Computed values

Compound & Space group & Case & Theory & Remark & Highest-frequency Γ mode without LO–TO splitting [1/cm] \\
\hline
orthorhombic CoCuAl$_{2}$ intermetallic & #67 & - & MACE-MPA-0 (machine-learned potential) & without LO-TO splitting & 471 \\
orthorhombic indium gallium aluminum arsenide InGaAlAs$_{3}$ & #44 & - & PET-OMAD-S (machine-learned potential) & without LO-TO splitting & 352 \\
HfZrCN & P4/mmm & - & DFT (PBE) & without LO-TO splitting & 529 \\
rhombohedral MoSeTe & #160 & - & SevenNet-0+D3(BJ) (machine-learned potential) & without LO-TO splitting & 284 \\
orthorhombic ordered In$_{0.8}$Ga$_{0.2}$P & #44 & - & PET-OMat-S (machine-learned potential) & without LO-TO splitting & 338 \\
tetragonal CoPdNi intermetallic & #107 & - & MACE-MPA-0 (machine-learned potential) & without LO-TO splitting & 232 \\
monoclinic ordered SnSi$_{1.5}$Ge$_{1.5}$C & #8 & - & DFT (PBE) & without LO-TO splitting & 706 \\
cubic nickel copper silicide NiCuSi & #216 & - & revPBE & without LO-TO splitting & 302 \\
monoclinic Sc$_{2}$BiSbSe$_{4}$Te$_{2}$ & #8 & - & PET-OMat-S+D3(BJ) (machine-learned potential) & without LO-TO splitting & 246 \\
β-InSe & P63/mmc & sheet, 2 layers & r2SCAN+D3(BJ) & without LO-TO splitting & 229 \\
MgZn5O6 & P31m & - & rigid-ion Morse (force field) & without LO-TO splitting & 653 \\
rhombohedral ordered In$_{0.4}$Ga$_{0.6}$P & #160 & - & PET-OMat-S (machine-learned potential) & without LO-TO splitting & 362 \\
TaW2MoN4 & P3m1 & - & PET-MAD-S 1.6 (machine-learned potential) & without LO-TO splitting & 563 \\
rhombohedral ordered InAs$_{0.6}$Sb$_{0.4}$ & #160 & - & DFT (PBEsol) & without LO-TO splitting & 211 \\
PdNiGe2 & Pmn21 & - & MACE-MPA-0 (machine-learned potential) & without LO-TO splitting & 240 \\
monoclinic PtNi$_{4}$ intermetallic & #12 & - & MACE-MPA-0 (machine-learned potential) & without LO-TO splitting & 241 \\